We ran HSE06-D3(BJ) on r²SCAN+rVV10 geometries on a bilayer of MoSiGeN4 (N-Ge-N-Mo-N-Si-N from the bottom) on WSi2N4 in AbBcBbA BaAcAaB stacking (sites lettered from the bottom, anions in capitals, strained to a common lattice) (remark: not checked against measurements) and found that its electrostatic potential step (vacuum above minus below) is 653.9 mV.
We ran r²SCAN on HSE06 geometries on the N_O–N_O center in cassiterite (tin(IV) oxide) (charge +2, spin 1, about C1 symmetry, nucleus: Sn with 6 O at 2.04 to 2.07 Å, 4.58 Å from the atom with the most spin) and found that its net spin on the atom (in its Voronoi cell) is 0.000 electrons.